GeSe, two-dimensional (2D) nanosheet, +1.5% equibiaxial in-plane strain by PET-OMAD-S (machine-learned potential) => lowest optical phonon at the zone centre (negative if imaginary) 73.23 cm⁻¹
trigonal ordered Sn₀.₅Ge₀.₂₅Si₀.₂₅ (P3m1, no. 156) by GFN1-xTB (tight binding) => lowest optical phonon at the zone centre (negative if imaginary) 25.53 cm⁻¹
tetragonal LaOI (P4/nmm, no. 129) by DFT (PBEsol) => lowest optical phonon at the zone centre (negative if imaginary) 59.06 cm⁻¹, mean electronic relative permittivity 4.943, long-wavelength refractive index (mean over directions) 2.223, birefringence (extraordinary less ordinary index) -0.169
monoclinic MgCaCl₂Br₂ (Cm, no. 8) by PET-OMat-S+D3(BJ) (machine-learned potential) => lowest optical phonon at the zone centre (negative if imaginary) 70.33 cm⁻¹
orthorhombic Tl₂La₂Sb₂O (Imm2, no. 44) by MACE-MPA-0 (machine-learned potential) => lowest optical phonon at the zone centre (negative if imaginary) 19.30 cm⁻¹
rhombohedral ordered Ge₀.₂Si₀.₈C (R3m, no. 160) by PET-MAD-S 1.6 (machine-learned potential) => lowest optical phonon at the zone centre (negative if imaginary) 134.0 cm⁻¹
tetragonal strontium magnesium tin oxide Sr₂MgSn₂O₇ (P-42₁m, no. 113) by rigid-ion Morse (force field) => lowest optical phonon at the zone centre (negative if imaginary) -113.3 cm⁻¹
rock-salt InN, (001) biaxial strain, ε∥ = +1.5%, ε⊥ = 0 by DFT (PBEsol) => lowest optical phonon at the zone centre (negative if imaginary) 223.6 cm⁻¹
Ni9Ga3C (P4/mmm) by PET-OMat-S (machine-learned potential) => lowest optical phonon at the zone centre (negative if imaginary) 82.45 cm⁻¹
monoclinic SnPTe₃ (P2₁/c, no. 14) by MACE-MPA-0 (machine-learned potential) => lowest optical phonon at the zone centre (negative if imaginary) 23.53 cm⁻¹
hexagonal tantalum titanium silicide Ta₂Ti₃Si (P6₃/mmc, no. 194) by PET-OMat-S (machine-learned potential) (remark: doubtful: it relaxed to a cell whose proportions differ from the given one's by over 8%) => lowest optical phonon at the zone centre (negative if imaginary) -117.1 cm⁻¹
NbV3C4 (Pm-3m) by DFT (PBE) => lowest optical phonon at the zone centre (negative if imaginary) 206.0 cm⁻¹
tetragonal Ba₃CaAs₂O (P4/mmm, no. 123) by MACE-MPA-0 (machine-learned potential) => lowest optical phonon at the zone centre (negative if imaginary) -103.5 cm⁻¹
2H-AlN, +0.8% biaxial strain parallel to (10-10) by PBE+D3(BJ) => lowest optical phonon at the zone centre (negative if imaginary) 234.3 cm⁻¹, mean electronic relative permittivity 4.524; vs measured: unstrained AlN (P63mc): electronic permittivity 4.6
monoclinic lead hafnium ruthenium oxide Pb₂HfRuO₆ (C2/m, no. 12) by MACE-MPA-0 (machine-learned potential) => lowest optical phonon at the zone centre (negative if imaginary) 36.97 cm⁻¹
zinc-blende GaSb, +2% strain applied along the [111] axis by DFT (PBE) => lowest optical phonon at the zone centre (negative if imaginary) 206.2 cm⁻¹